First-principles data

Within optB88-vdW, Cl substituting for S (site 1 of 4) in W3S4Se2 (Cm) (8.33% Cl) is found to have a calculated max. energy gap near EF of 0.811 eV and a calculated E_gap (HOMO-LUMO) of 0.000 eV.

Within r2SCAN, cadmium incorporated on the aluminum sublattice in LuAlO₃ (LuAP) (#161) (25% Cd substitution) is found to have a calculated max. energy gap near EF of 4.467 eV and a calculated E_gap (HOMO-LUMO) of 0.000 eV.

Within HSE06+D3(BJ), S substituting for I (next to 6 Na) in KNa3I4 (Pm-3m) (1 in 16) (remark: doubtful: differences from other cells or methods may come from unequal k-meshes, smearings or other settings) is found to have a calculated max. energy gap near EF of 3.036 eV and a calculated E_gap (HOMO-LUMO) of 1.411 eV.

MgBe₃O₄ (magnesium beryllium oxide) (#8) was studied in HSE06@PBE, where its calculated max. energy gap near EF equals 7.291 eV and its calculated E_gap (HOMO-LUMO) equals 7.291 eV.

Within PBEsol, a neutral Mo vacancy in a sheet of MoSe2 (36-atom cell) (remark: doubtful: the moment doesn't fit the electron count, so bands are partly filled on this k-mesh) is found to have a calculated max. energy gap near EF of 0.727 eV and a calculated E_gap (HOMO-LUMO) of 0.000 eV.

ScAl₇N₈ (scandium aluminum nitride) (#6) was studied in PBEsol0, where its calculated max. energy gap near EF equals 5.812 eV and its calculated E_gap (HOMO-LUMO) equals 5.812 eV.

Cd₂HgS₃ (cadmium mercury sulfide) (#156) was studied in PBE0@PBE, where its calculated max. energy gap near EF equals 1.962 eV and its calculated E_gap (HOMO-LUMO) equals 1.962 eV.

A neutral selenium vacancy in a sheet of CdSbSe₃ (30-atom supercell) was studied in PBE0@PBE, where its calculated max. energy gap near EF equals 2.356 eV and its calculated E_gap (HOMO-LUMO) equals 2.356 eV.